{"formula": "ordered Sc₀.₅Al₀.₅N", "sg": "P-4m2", "case": "at a pressure of 4 GPa", "xc": "r2SCAN", "lattice constant a [Å]": 3.236, "lattice constant c [Å]": 4.631, "density [g/cm³]": 3.422, "mean distance to the nearest neighbour [Å]": 1.954, "shortest distance from Sc to its first shell of neighbours [Å]": 2.069, "longest distance from Sc to its first shell of neighbours [Å]": 2.069}